Calculated properties

low-density a-InGaZnO$_{4}$ (ρ = 4.75 g/cm³), O atom (bonded to 1 In, 1 Ga and 1 Zn; 2.79 Å from the defect) at an O vacancy holding two H (charge +2; as one H on metal and a hydroxyl; the missing O was bonded to 2 In, 1 Ga and 1 Zn; nearest metals Ga at 1.9 Å, In at 2.2 Å, In at 2.6 Å, Zn at 2.6 Å and Zn at 3.5 Å) by LAK on r2SCAN geometries (remark: such values missed their lab check; a learned potential made the glass) => quadrupole coupling C_Q of ¹⁷O 5.14 MHz